DFT results

Within rev-vdW-DF2, AlH(CH3)2 on the Al/Rh-terminated (110) surface of RhAl (remark: a bond is so stretched that an adsorbate may be little more than its pieces) is found to have a shortest Al–Rh bond length between adsorbate and surface of 2.62 Å, a d_min(Al_ads-Al_surf) of 3.01 Å, a shortest H–Rh bond length between adsorbate and surface of 1.64 Å and an adsorbate Al–C bond length of 1.99 Å.